Simulation summary

- LuTlTe2 (I4/mcm): PBEsol lattice constant a 8.279 Å, lattice constant c 7.552 Å, density 8.143 g/cm³, mean distance to the nearest neighbour 3.071 Å [experimental value: LuTlTe2 (α-NaFeO2 type, R-3m): density 7.73 g/cm³ (X-ray density)]
- GeSi7Sn2 (R3m): r2SCAN lattice constant a 4.019 Å, lattice constant c 49.39 Å, density 3.652 g/cm³, mean distance to the nearest neighbour 2.400 Å, shortest distance from Ge to its first shell of neighbours 2.443 Å, longest distance from Ge to its first shell of neighbours 2.645 Å